Simulation summary

NiMgGe3As4 [P-1, #2] by r²SCAN+rVV10 → mass density 5.22 g/cm^3, decomposition energy (negative if stable) 89 meV per atom, E_coh per atom 3.63 eV per atom, density of states at the Fermi level 0.16 per eV per atom
Li3CoMnGaMo2O8 [P2] by r²SCAN+U → mass density 5.53 g/cm^3
Sc5Si2 [C2/m, #12] by r2SCAN meta-GGA → mass density 3.08 g/cm^3, E_coh per atom 4.67 eV per atom, density of states at the Fermi level 0.794 per eV per atom
BiSnBa [P-6m2, #187], without spin polarization by r2SCAN meta-GGA → mass density 6.66 g/cm^3, E_coh per atom 3.20 eV per atom, density of states at the Fermi level 0.363 per eV per atom
AgPdNbO4 [I4/mmm] by r2SCAN meta-GGA → mass density 6.24 g/cm^3, decomposition energy (negative if stable) 349 meV per atom, E_coh per atom 4.85 eV per atom, density of states at the Fermi level 0.28 per eV per atom
MoW2N5 [Cm, #8] by r2SCAN meta-GGA → mass density 10.77 g/cm^3, E_coh per atom 6.19 eV per atom, density of states at the Fermi level 0.01 per eV per atom
Ru2MnSe5 [Pmn2_1, #31] by r²SCAN+rVV10 → mass density 7.31 g/cm^3, decomposition energy (negative if stable) 52 meV per atom, E_coh per atom 4.39 eV per atom
Fe4ErP2 [P4_2/mnm, #136] by r2SCAN meta-GGA → mass density 7.87 g/cm^3, decomposition energy (negative if stable) 31 meV per atom, density of states at the Fermi level 0.49 per eV per atom
IrBi2Se5 [P-1, #2] by r²SCAN+rVV10 → mass density 8.28 g/cm^3, decomposition energy (negative if stable) 129 meV per atom, E_coh per atom 3.58 eV per atom, density of states at the Fermi level 0.04 per eV per atom
anti-bixbyite beryllium nitride by r2SCAN meta-GGA → mass density 2.74 g/cm^3, decomposition energy (negative if stable) -1212 meV per atom, E_coh per atom 5.41 eV per atom; vs experiment: density 2.71 g/cm³ (cubic)
Nb2TaSe5 [R3m, #160] by r²SCAN+rVV10 → mass density 7.44 g/cm^3, decomposition energy (negative if stable) -6 meV per atom, E_coh per atom 5.44 eV per atom, density of states at the Fermi level 0.34 per eV per atom
Al2CaF8 [P2_1/m, #11] by r2SCAN meta-GGA → mass density 3.31 g/cm^3, E_coh per atom 5.42 eV per atom